tetragonal CaCu<sub>4</sub>P<sub>2</sub> (P4<sub>2</sub>/mnm, No. 136) was studied in anisotropic Eliashberg theory in r2SCAN, where its superconducting temperature by anisotropic Eliashberg theory in r2SCAN, with any correction for spin-orbit coupling equals 0.0 K. monoclinic Ni<sub>2</sub>InGe (P2<sub>1</sub>/m, No. 11) was studied in anisotropic Eliashberg theory in r2SCAN, where its superconducting temperature by anisotropic Eliashberg theory in r2SCAN, with any correction for spin-orbit coupling equals 0.0 K. orthorhombic Sc<sub>4</sub>As<sub>3</sub>S (Cmmm, No. 65) was studied in anisotropic Eliashberg theory in r2SCAN, where its superconducting temperature by anisotropic Eliashberg theory in r2SCAN, with any correction for spin-orbit coupling equals 0.0 K. Al3Se2S2 (C2/m) was studied in anisotropic Eliashberg theory in r2SCAN, where its superconducting temperature by anisotropic Eliashberg theory in r2SCAN, with any correction for spin-orbit coupling equals 1.1 K. Within anisotropic Eliashberg theory in r2SCAN, rhombohedral AlTiN<sub>2</sub> (R-3m, No. 166) is found to have a superconducting temperature by anisotropic Eliashberg theory in r2SCAN, with any correction for spin-orbit coupling of 2.5 K. Within anisotropic Eliashberg theory in r2SCAN, hexagonal Ti<sub>3</sub>SiC<sub>2</sub> (P6<sub>3</sub>/mmc, No. 194) is found to have a superconducting temperature by anisotropic Eliashberg theory in r2SCAN, with any correction for spin-orbit coupling of 0.7 K. rock-salt ScS (Fm-3m) (spin-orbit: if heavy) was studied in anisotropic Eliashberg theory in r2SCAN, where its superconducting temperature by anisotropic Eliashberg theory in r2SCAN, with any correction for spin-orbit coupling equals 8.8 K. monoclinic Y<sub>2</sub>ZrN<sub>3</sub> (C2/m, No. 12) (spin-orbit: if heavy) was studied in anisotropic Eliashberg theory in r2SCAN, where its superconducting temperature by anisotropic Eliashberg theory in r2SCAN, with any correction for spin-orbit coupling equals 0.5 K. Within anisotropic Eliashberg theory in r2SCAN, hexagonal Sc<sub>2</sub>MgO (P6<sub>3</sub>/mmc, No. 194) (spin-orbit: if heavy) is found to have a superconducting temperature by anisotropic Eliashberg theory in r2SCAN, with any correction for spin-orbit coupling of 0.2 K. monoclinic La<sub>2</sub>Ni<sub>5</sub>B<sub>4</sub> (C2/m, No. 12) was studied in anisotropic Eliashberg theory in r2SCAN, where its superconducting temperature by anisotropic Eliashberg theory in r2SCAN, with any correction for spin-orbit coupling equals 0.4 K. rhombohedral Sc<sub>5</sub>Ti<sub>3</sub>N<sub>8</sub> (R-3m, No. 166) was studied in anisotropic Eliashberg theory in r2SCAN, where its superconducting temperature by anisotropic Eliashberg theory in r2SCAN, with any correction for spin-orbit coupling equals 0.7 K. Within anisotropic Eliashberg theory in r2SCAN, tetragonal SrLaSi<sub>4</sub> (I-4m2, No. 119) is found to have a superconducting temperature by anisotropic Eliashberg theory in r2SCAN, with any correction for spin-orbit coupling of 0.5 K. Within anisotropic Eliashberg theory in r2SCAN, rhombohedral ordered ScSe<sub>0.2</sub>S<sub>0.8</sub> (R-3m, No. 166) is found to have a superconducting temperature by anisotropic Eliashberg theory in r2SCAN, with any correction for spin-orbit coupling of 8.3 K. AsHoPd<sub>5</sub> (P4/mmm) was studied in anisotropic Eliashberg theory in r2SCAN, where its superconducting temperature by anisotropic Eliashberg theory in r2SCAN, with any correction for spin-orbit coupling equals 0.0 K. tetragonal NbPd<sub>7</sub> (I4/mmm, No. 139) was studied in anisotropic Eliashberg theory in r2SCAN, where its superconducting temperature by anisotropic Eliashberg theory in r2SCAN, with any correction for spin-orbit coupling equals 0.0 K. cubic Na<sub>7</sub>Cd (Fm-3m, No. 225) was studied in anisotropic Eliashberg theory in r2SCAN, where its superconducting temperature by anisotropic Eliashberg theory in r2SCAN, with any correction for spin-orbit coupling equals 0.3 K. orthorhombic Sc<sub>5</sub>NbRu<sub>6</sub> (Immm, No. 71) was studied in anisotropic Eliashberg theory in r2SCAN, where its superconducting temperature by anisotropic Eliashberg theory in r2SCAN, with any correction for spin-orbit coupling equals 0.0 K. Within anisotropic Eliashberg theory in r2SCAN, cubic Nb<sub>9</sub>Mo<sub>7</sub> (Pm-3m, No. 221) is found to have a superconducting temperature by anisotropic Eliashberg theory in r2SCAN, with any correction for spin-orbit coupling of 0.0 K. Within anisotropic Eliashberg theory in r2SCAN, hexagonal AlTi<sub>4</sub>N<sub>3</sub> (P6<sub>3</sub>/mmc, No. 194) is found to have a superconducting temperature by anisotropic Eliashberg theory in r2SCAN, with any correction for spin-orbit coupling of 0.0 K. Within anisotropic Eliashberg theory in r2SCAN, Sc2Si3 (Fdd2) is found to have a superconducting temperature by anisotropic Eliashberg theory in r2SCAN, with any correction for spin-orbit coupling of 0.2 K. Within anisotropic Eliashberg theory in r2SCAN, orthorhombic Ni<sub>2</sub>Si is found to have a superconducting temperature by anisotropic Eliashberg theory in r2SCAN, with any correction for spin-orbit coupling of 0.0 K. Within anisotropic Eliashberg theory in r2SCAN, tetragonal Zr<sub>2</sub>Ni<sub>2</sub>Pd (P4/mbm, No. 127) is found to have a superconducting temperature by anisotropic Eliashberg theory in r2SCAN, with any correction for spin-orbit coupling of 0.4 K. orthorhombic La<sub>2</sub>PdCu<sub>3</sub> (Fmmm, No. 69) was studied in anisotropic Eliashberg theory in r2SCAN, where its superconducting temperature by anisotropic Eliashberg theory in r2SCAN, with any correction for spin-orbit coupling equals 1.4 K. orthorhombic NiRu<sub>3</sub>Al<sub>4</sub> (Pmmm, No. 47) was studied in anisotropic Eliashberg theory in r2SCAN, where its superconducting temperature by anisotropic Eliashberg theory in r2SCAN, with any correction for spin-orbit coupling equals 0.0 K. hexagonal Y<sub>2</sub>NiP<sub>2</sub> (P6<sub>3</sub>/mmc, No. 194) was studied in anisotropic Eliashberg theory in r2SCAN, where its superconducting temperature by anisotropic Eliashberg theory in r2SCAN, with any correction for spin-orbit coupling equals 0.0 K. Within anisotropic Eliashberg theory in r2SCAN, hexagonal ZrMoN (P-62m, No. 189) is found to have a superconducting temperature by anisotropic Eliashberg theory in r2SCAN, with any correction for spin-orbit coupling of 6.9 K. Within anisotropic Eliashberg theory in r2SCAN, Tb2Ni2In (Cmmm) is found to have a superconducting temperature by anisotropic Eliashberg theory in r2SCAN, with any correction for spin-orbit coupling of 0.0 K. tetragonal Nb<sub>4</sub>ZnSi (P4/mcc, No. 124) was studied in anisotropic Eliashberg theory in r2SCAN, where its superconducting temperature by anisotropic Eliashberg theory in r2SCAN, with any correction for spin-orbit coupling equals 2.3 K. Ti2ZnN (P63/mmc) (spin-orbit: if heavy) was studied in anisotropic Eliashberg theory in r2SCAN, where its superconducting temperature by anisotropic Eliashberg theory in r2SCAN, with any correction for spin-orbit coupling equals 2.4 K. Within anisotropic Eliashberg theory in r2SCAN, hexagonal Mg<sub>4</sub>Al<sub>3</sub> (P6/mmm, No. 191) is found to have a superconducting temperature by anisotropic Eliashberg theory in r2SCAN, with any correction for spin-orbit coupling of 1.7 K. Ti4CN3 (R-3m) was studied in anisotropic Eliashberg theory in r2SCAN, where its superconducting temperature by anisotropic Eliashberg theory in r2SCAN, with any correction for spin-orbit coupling equals 6.4 K. NdRhCu (Pnma) (spin-orbit: if heavy) was studied in anisotropic Eliashberg theory in r2SCAN, where its superconducting temperature by anisotropic Eliashberg theory in r2SCAN, with any correction for spin-orbit coupling equals 0.0 K.